DFT-LDA predicts that a neutral sulfur vacancy (site 2 of 2) in ordered PbS0.5Se0.375Te0.125 (P-1) (32 atoms per supercell, pure elements as reference) (remark: doubtful: it includes the strain energy of another functional's geometry) has a formation energy of 2.60 eV.